First-principles data

1. trigonal Ga8ZnNi9 (P-31m, trigonal): r2SCAN meta-GGA V/N 12 Å³/atom
2. cubic Mg4As2Te (Fd-3m, cubic): r2SCAN meta-GGA formation energy -0.8 eV/atom
3. monoclinic ThB4O8 (C2/c, monoclinic): HSE06 hybrid DFT formation energy -2.9 eV/atom
4. (011) MnP-type platinum monogermanide surface: r2SCAN meta-GGA WF 4.8 eV